First-principles data

compound, space group, functional, remark, enthalpy of mixing ΔH_mix from the R-3m end members NaCoO2 and NaInO2 [meV atom⁻¹]
Co2 In1 Na3 O6, C2/m, LDA+U, doubtful: it includes the strain energy of another functional's geometry, 61.69